At the HSE06 on r²SCAN geometries level, a Zn atom (neighbours O at 2.01, 2.01, 2.06 and 2.06 Å; H at 2.02 Å; nearest metal Ga at 2.83 Å; 1.8 Å from the defect) at an O vacancy holding one H (charge 0; as H on metal; the missing O was bonded to 2 In, 1 Ga and 1 Zn; nearest metals Ga at 1.8 Å, Zn at 1.8 Å, In at 2.3 Å, In at 3.5 Å and In at 3.6 Å) in InGaZnO4 quenched into the amorphous state at 270 K ps⁻¹ (remark: not checked against measurements; a learned potential made the glass; the isotropic part lacks core polarization; this form is never the stable one in HSE06) shows an A_iso(⁶⁷Zn) of 5.3 MHz, a ⁶⁷Zn hyperfine principal value (smallest in magnitude) of 4.3 MHz, an intermediate-magnitude ⁶⁷Zn A-tensor principal component of 4.9 MHz and a principal ⁶⁷Zn hyperfine coupling constant of largest magnitude of 6.7 MHz.

According to r²SCAN, a Zn atom (neighbours O at 1.96, 1.99, 2.13 and 2.22 Å; H at 1.86 Å; nearest metal Zn at 2.77 Å; 1.86 Å from the defect) at an O vacancy holding one H (charge 0; as H on metal; the missing O was bonded to 4 Zn; nearest metals Zn at 1.9 Å, Zn at 1.9 Å, Zn at 1.9 Å, Zn at 2.7 Å and Zn at 2.9 Å) in amorphous GaZnO_x (Ga/Zn = 1/5) (remark: not checked against measurements; a learned potential made the glass; it may ionize in a larger cell; the isotropic part lacks core polarization; this form is never the stable one in HSE06) has an A_iso(⁶⁷Zn) of 32.7 MHz, a ⁶⁷Zn hyperfine principal value (smallest in magnitude) of 30.5 MHz, an intermediate-magnitude ⁶⁷Zn A-tensor principal component of 31.4 MHz and a principal ⁶⁷Zn hyperfine coupling constant of largest magnitude of 36.2 MHz.

At the LAK on r²SCAN geometries level, a Zn atom (neighbours O at 1.90, 1.92, 1.99 and 2.08 Å; nearest metal Ga at 2.72 Å; 4.28 Å from the defect) at an O vacancy (charge +1; the missing O was bonded to 2 Ga and 2 Zn; nearest metals Ga at 1.8 Å, Zn at 1.9 Å, Ga at 2.4 Å, Zn at 2.4 Å and Ga at 3.5 Å) in a-InGaZnO (In:Ga:Zn = 1:3:6) (remark: not checked against measurements; a learned potential made the glass; the isotropic part lacks core polarization; this form is never the stable one in HSE06) shows an A_iso(⁶⁷Zn) of 6.1 MHz, a ⁶⁷Zn hyperfine principal value (smallest in magnitude) of 5.4 MHz, an intermediate-magnitude ⁶⁷Zn A-tensor principal component of 5.7 MHz and a principal ⁶⁷Zn hyperfine coupling constant of largest magnitude of 7.3 MHz.

At the r²SCAN level, a Zn atom (neighbours O at 1.92, 1.92, 2.02 and 2.32 Å; nearest metal Ga at 2.87 Å; 2.09 Å from the defect) at an O vacancy (charge +1; the missing O was bonded to 4 Zn; nearest metals Zn at 1.7 Å, Zn at 2.1 Å, Zn at 2.1 Å, Zn at 2.6 Å and Zn at 3.2 Å) in amorphous Ga-Zn oxide (Ga:Zn = 1:2) (remark: not checked against measurements; a learned potential made the glass; the isotropic part lacks core polarization; this form is never the stable one in HSE06) shows an A_iso(⁶⁷Zn) of 10.3 MHz, a ⁶⁷Zn hyperfine principal value (smallest in magnitude) of 4.6 MHz, an intermediate-magnitude ⁶⁷Zn A-tensor principal component of 10.2 MHz and a principal ⁶⁷Zn hyperfine coupling constant of largest magnitude of 16.0 MHz.